Computed values

orthorhombic SrHf7C8 (space group Fmmm), close pair by DFT-LDA => N(E) within ~0.4 eV of E_F 0.297 states/eV per atom
Hf2RuSi2 (space group C2/m), Co substituting for Ru, 1 in 6 by HSE06 hybrid DFT => N(E) within ~0.4 eV of E_F 0.345 states/eV per atom
tetragonal NbRuPt2 (space group P4/mmm), neutral niobium-on-ruthenium antisite (Nb_Ru), 32-atom cell by DFT (PBEsol) => N(E) within ~0.4 eV of E_F 0.621 states/eV per atom
CuCoNiS4 (space group Imma), neutral Co-on-Ni antisite, 28-atom cell by DFT-LDA => N(E) within ~0.4 eV of E_F 0.512 states/eV per atom
Pd5AgSi (space group P4/mmm), Mg substituting for Ag, 1 in 4 by r2SCAN meta-GGA => N(E) within ~0.4 eV of E_F 0.466 states/eV per atom
cubic Ba3Bi4O12 (space group Im-3) by optPBE-vdW => N(E) within ~0.4 eV of E_F 0.086 states/eV per atom
monoclinic ordered Hf0.5Ti0.5TaO4 (space group Cm) by DFT (PBEsol) => N(E) within ~0.4 eV of E_F 0.275 states/eV per atom
orthorhombic TaNb2WS8 (space group Pmm2), substitutional arsenic on the sulfur site (As_S) (next to 1 Nb and 2 Ta), 1 in 16 by rev-vdW-DF2 => N(E) within ~0.4 eV of E_F 0.578 states/eV per atom
hexagonal Hf5AgSn3 (space group P63/mcm), neutral tin vacancy (V_Sn), 36-atom cell by r2SCAN-L => N(E) within ~0.4 eV of E_F 0.669 states/eV per atom
tetragonal Mg9In2Sn (space group P4/mmm) by OFR2 => N(E) within ~0.4 eV of E_F 0.386 states/eV per atom
cubic PuRu2 (space group Fd-3m) by DFT-LDA => N(E) within ~0.4 eV of E_F 2.280 states/eV per atom, spin polarization near the Fermi level 59.42 %, maximum spin magnetic moment on a single atom 4.498 μ_B
monoclinic YSc2CBi (space group P2/m), substitutional antimony on the bismuth site (Sb_Bi), 1 in 6 by DFT-LDA => N(E) within ~0.4 eV of E_F 0.771 states/eV per atom
Zr5Ga2Sb (space group Fmmm) by r2SCAN+SOC => N(E) within ~0.4 eV of E_F 1.056 states/eV per atom
hexagonal ordered Ta2Ga0.5Al0.5C (space group P-6m2), substitutional phosphorus on the carbon site (P_C), 1 in 8 by DFT (PBEsol) => N(E) within ~0.4 eV of E_F 0.376 states/eV per atom
cubic La6In2NF (space group Fm-3m), substitutional germanium on the indium site (Ge_In), 1 in 8 by HSE06 hybrid DFT => N(E) within ~0.4 eV of E_F 0.566 states/eV per atom
rhombohedral CrMn3S6 (space group R-3) by HSE06 hybrid DFT => N(E) within ~0.4 eV of E_F 0.257 states/eV per atom, spin polarization near the Fermi level 99.99 %, maximum spin magnetic moment on a single atom 4.458 μ_B
rhombohedral Mn2ZnC (space group R-3m), substitutional phosphorus on the carbon site (P_C), 1 in 7 by DFT (PBEsol) => N(E) within ~0.4 eV of E_F 0.639 states/eV per atom, spin polarization near the Fermi level -6.89 %, maximum spin magnetic moment on a single atom 1.923 μ_B
D022 NbPd3 (space group I4/mmm), Al substituting for Pd (site 2 of 2), 1 in 27 by DFT (PBEsol) => N(E) within ~0.4 eV of E_F 0.536 states/eV per atom
monoclinic In6N2P3Sb (space group Pm), substitutional tellurium on the phosphorus site (Te_P) (site 2 of 3), 1 in 6 by r2SCAN+SOC => N(E) within ~0.4 eV of E_F 0.141 states/eV per atom
δ-WN (space group P-6m2), Rh substituting for W, 1 in 18 by DFT-LDA => N(E) within ~0.4 eV of E_F 0.445 states/eV per atom
monoclinic PtTa2S6 (space group C2/m), substitutional arsenic on the sulfur site (As_S) (site 1 of 3), 1 in 18 by r2SCAN+D3(BJ) => N(E) within ~0.4 eV of E_F 0.134 states/eV per atom
trigonal Pd13Tl9 (space group P-3m1), neutral palladium vacancy (V_Pd) (site 3 of 4), 44-atom cell by DFT (PBEsol) => N(E) within ~0.4 eV of E_F 0.383 states/eV per atom
Ta4Pt4SiGe3 (space group Pm) by HSE06 hybrid DFT => N(E) within ~0.4 eV of E_F 0.354 states/eV per atom, ΔH_mix relative to TaPtSi (Pnma) and TaPtGe (Pnma) -6.506 meV/atom
trigonal Co2AlSi2 (space group P-3m1), substitutional magnesium on the silicon site (Mg_Si), 16.7% Mg by r2SCAN meta-GGA => N(E) within ~0.4 eV of E_F 0.526 states/eV per atom
Mg5Ag2Zn (space group Pbam), neutral Ag vacancy, 32-atom cell by r2SCAN+rVV10 => N(E) within ~0.4 eV of E_F 0.280 states/eV per atom
Ta5NbRh2 (space group P-4m2), W substituting for Nb, 1 in 4 by optB88-vdW => N(E) within ~0.4 eV of E_F 0.759 states/eV per atom
monoclinic TaW3SSe7 (space group Pm), neutral selenium self-interstitial (Se_i), 24-atom cell by vdW-DF2 (remark: doubtful: the cells may differ in a second way, such as a distortion that only some of them made, so their differences needn't come from the stated change) => N(E) within ~0.4 eV of E_F 0.261 states/eV per atom
trigonal Mg3Pd4Al2 (space group P-3m1), neutral aluminum-on-palladium antisite (Al_Pd) (8-fold site), 36-atom cell by r2SCAN meta-GGA => N(E) within ~0.4 eV of E_F 0.306 states/eV per atom
monoclinic MnCo4Ni2 (space group Cm) by DFT (PBEsol) => N(E) within ~0.4 eV of E_F 1.371 states/eV per atom, spin polarization near the Fermi level -35.03 %, maximum spin magnetic moment on a single atom 1.641 μ_B
Hf3Ti2C2N3 (space group Imm2), neutral C vacancy (next to 2 Hf and 4 Ti), 50-atom cell by DFT (PBEsol) => N(E) within ~0.4 eV of E_F 0.302 states/eV per atom
monoclinic HfZrTaTe6 (space group Cm) by optB88-vdW => N(E) within ~0.4 eV of E_F 0.477 states/eV per atom
orthorhombic Ni4Cu3Al (space group Pmm2), neutral nickel-on-copper antisite (Ni_Cu) (site 2 of 3), 32-atom cell by HSEsol => N(E) within ~0.4 eV of E_F 0.484 states/eV per atom